Simulation summary

crystal & symmetry & system & theory & remark & result & measured \\
\hline
lanthanum-doped wurtzite Al0.83Sc0.17N (2.08% of cation sites) & - & stress-free, one quasi-random Al39Sc8LaN48 cell & HSE06 hybrid DFT & not checked against measurements & lattice parameter a 3.196 Å; c-axis lattice parameter 5.034 Å & - \\
zinc blende AlN co-doped with 8.33% Ca and 4.17% V on the cation sites & - & stress-free, one quasi-random Al42Ca4V2N48 cell & r²SCAN+rVV10 & not checked against measurements & lattice parameter a 4.440 Å & - \\
wurtzite AlN with Lu on 16.7% of the cation sites & - & (0001) film at -3% biaxial strain, one quasi-random Al40Lu8N48 cell & DFT-LDA & not checked against measurements & lattice parameter a 3.093 Å; c-axis lattice parameter 5.134 Å & - \\
zinc blende AlN with Cr on 8.33% of the cation sites & - & stress-free, one quasi-random Al44Cr4N48 cell & DFT (PBEsol) & not checked against measurements & lattice parameter a 4.384 Å & - \\
rs-MgO (16-f.u. supercell, 4 Mg replaced with Sr) & - & one quasi-random cell, stress-free, space group P1, pseudocubic axes a ≤ b ≤ c & r²SCAN+rVV10 & not checked against measurements & lattice parameter a 4.461 Å; cell parameter along the b axis 4.466 Å; c-axis lattice constant 4.539 Å; volume per formula unit 22.61 Å³; largest absolute difference between a cell angle and 90° 0.7 deg & - \\
Sr-Zr co-doped wurtzite GaN with 25% Sr and 25% Zr on the cation sites & - & stress-free, one quasi-random Ga24Sr12Zr12N48 cell & DFT (PBEsol) & not checked against measurements & lattice parameter a 3.497 Å; c-axis lattice parameter 5.376 Å & - \\
Ru2Al3 & I4/mmm & - & r2SCAN meta-GGA & - & lattice parameter a 3.0771 Å; c-axis lattice parameter 14.286 Å & - \\
polar orthorhombic (Pca21) HfO2 with Sr on 3.12% of the cation sites and compensating vacancies on 1.56% of the O sites & - & (001) film at +2% biaxial strain, one quasi-random Hf31SrO63 cell & DFT (PBEsol) & not checked against measurements & lattice parameter a 5.345 Å; unit-cell edge b 5.123 Å; c-axis lattice parameter 5.007 Å & - \\
wurtzite Al0.75Sc0.25N with Gd on 4.17% of the cation sites & - & stress-free, one quasi-random Al34Sc12Gd2N48 cell & r²SCAN+rVV10 & not checked against measurements & lattice parameter a 3.250 Å; c-axis lattice parameter 5.034 Å & - \\
C11b MoSi2 & - & - & DFT (PBEsol) & - & lattice parameter a 3.190 Å; c-axis lattice parameter 7.821 Å & a = 3.203, c = 7.877 Å (tetragonal) \\
B-doped layered hexagonal Al0.75Sc0.25N (8.33% of cation sites, layers held flat) & - & clamped to the wurtzite phase's (0001) plane at 0% biaxial strain, one quasi-random Al32Sc12B4N48 cell & DFT (PBEsol) & not checked against measurements & lattice parameter a 3.211 Å; c-axis lattice parameter 4.530 Å & - \\
zinc blende GaN co-doped with 16.7% Zn and 16.7% Zr on the cation sites & - & stress-free, one quasi-random Ga32Zn8Zr8N48 cell & DFT-LDA & not checked against measurements & lattice parameter a 4.546 Å & - \\
rock salt Ga0.75Sc0.25N with Lu on 8.33% of the cation sites & - & stress-free, one quasi-random Ga32Sc12Lu4N48 cell & r2SCAN meta-GGA & not checked against measurements & lattice parameter a 4.351 Å & - \\
layered hexagonal Zn0.67Mg0.33O, held flat, with Sn substituted on 2.08% of cation sites and 2.08% of cation sites left vacant for charge compensation & - & stress-free, one quasi-random Zn30Mg16SnO48 cell & DFT-LDA & not checked against measurements & lattice parameter a 3.405 Å; c-axis lattice parameter 4.332 Å & - \\
Pca2₁ HfO2 with Lu on 3.12% and Ta on 3.12% of the cation sites & - & stress-free, one quasi-random Hf30LuTaO64 cell & r²SCAN+rVV10 & not checked against measurements & lattice parameter a 5.233 Å; unit-cell edge b 5.021 Å; c-axis lattice parameter 5.046 Å & - \\
wurtzite GaN with Lu on 16.7% of the cation sites & - & (0001) film at -2% biaxial strain, one quasi-random Ga40Lu8N48 cell & r²SCAN+rVV10 & not checked against measurements & lattice parameter a 3.200 Å; c-axis lattice parameter 5.310 Å & - \\
wurtzite GaN with 6.25% Be on the cation sublattice compensated by V_N on 2.08% of N sites & - & stress-free, one quasi-random Ga45Be3N47 cell & DFT-LDA & not checked against measurements & lattice parameter a 3.138 Å; c-axis lattice parameter 5.127 Å & - \\
polar orthorhombic (Pca21) HfO2 with Ce on 12.5% of the cation sites, with the dopants filling adjacent cation planes in turn, normal to the polar phase's c axis & - & stress-free, Hf28Ce4O64 cell & r2SCAN meta-GGA & - & lattice parameter a 5.288 Å; unit-cell edge b 5.089 Å; c-axis lattice parameter 5.118 Å & - \\
Rh & Fm-3m & under a constant hydrostatic pressure of 8 GPa & r2SCAN meta-GGA & - & lattice parameter a 3.767 Å & Rh (fcc, Fm-3m) at ambient pressure: a = 3.796 Å (293 K) \\
wurtzite Al0.67Sc0.33N with Mg on 6.25% of the cation sites and compensating vacancies on 2.08% of the N sites & - & stress-free, one quasi-random Al29Sc16Mg3N47 cell & r²SCAN+rVV10 & not checked against measurements & lattice parameter a 3.290 Å; c-axis lattice parameter 4.981 Å & - \\
zb-Zn0.67Mg0.33O:Be with Be on 16.7% of cation sites & - & stress-free, one quasi-random Zn24Mg16Be8O48 cell & DFT (PBEsol) & not checked against measurements & lattice parameter a 4.426 Å & - \\
Sn-alloyed polar Pca2₁ ZrO2 with Sn on 6.25% of cation sites & - & stress-free, one quasi-random Zr30Sn2O64 cell & HSE06 hybrid DFT & not checked against measurements & lattice parameter a 5.285 Å; unit-cell edge b 5.053 Å; c-axis lattice parameter 5.086 Å & - \\
rock-salt LuS & Fm-3m & - & r2SCAN meta-GGA & - & lattice parameter a 5.3614 Å & a = 5.355 Å (NaCl type, 298 K) \\
Mg-Si co-doped wurtzite AlN with 16.7% Mg and 16.7% Si on the cation sites & - & stress-free, one quasi-random Al32Mg8Si8N48 cell & DFT (PBEsol) & not checked against measurements & lattice parameter a 3.126 Å; c-axis lattice parameter 4.994 Å & - \\
Be-doped layered hexagonal ZnO (33.3% of cation sites, layers held flat) & - & stress-free, one quasi-random Zn32Be16O48 cell & r2SCAN meta-GGA & not checked against measurements & lattice parameter a 3.145 Å; c-axis lattice parameter 4.771 Å & - \\
yttrium-doped wurtzite GaN (8.33% of cation sites) & - & (0001) film at +3% biaxial strain, one quasi-random Ga44Y4N48 cell & DFT (PBEsol) & not checked against measurements & lattice parameter a 3.333 Å; c-axis lattice parameter 5.118 Å & - \\
layer-ordered wurtzite AlN with B on 16.7% of cation sites, all in every second (0001) cation layer & - & stress-free, Al40B8N48 cell & HSE06 hybrid DFT & not checked against measurements & lattice parameter a 3.041 Å; c-axis lattice parameter 4.823 Å & - \\
Mg/Ti co-doped rocksalt AlN with 25% Mg and 25% Ti on the cation sites & - & stress-free, one quasi-random Al24Mg12Ti12N48 cell & r²SCAN+rVV10 & not checked against measurements & lattice parameter a 4.158 Å & - \\
layered hexagonal GaN, held flat & - & clamped to the wurtzite phase's (0001) plane at -3% biaxial strain & r²SCAN+rVV10 & not checked against measurements & lattice parameter a 3.081 Å; c-axis lattice parameter 5.868 Å & - \\
La-doped layered hexagonal GaN (33.3% of cation sites, layers held flat) & - & clamped to the wurtzite phase's (0001) plane at +1% biaxial strain, one quasi-random Ga32La16N48 cell & DFT (PBEsol) & not checked against measurements & lattice parameter a 3.465 Å; c-axis lattice parameter 5.798 Å & - \\
polar orthorhombic (Pca21) Hf0.5Zr0.5O2 with Ba on 3.12% of the cation sites and compensating vacancies on 1.56% of the O sites & - & (001) film at -1% biaxial strain, one quasi-random Zr16Hf15BaO63 cell & r2SCAN meta-GGA & not checked against measurements & lattice parameter a 5.235 Å; unit-cell edge b 5.004 Å; c-axis lattice parameter 5.138 Å & - \\
polar orthorhombic (Pca21) HfO2 with Sc on 12.5% of the cation sites and compensating vacancies on 3.12% of the O sites & - & (111) film at +2% biaxial strain, one quasi-random Hf28Sc4O62 cell & r²SCAN+rVV10 & not checked against measurements & lattice parameter a 5.244 Å; unit-cell edge b 5.061 Å; c-axis lattice parameter 5.095 Å & - \\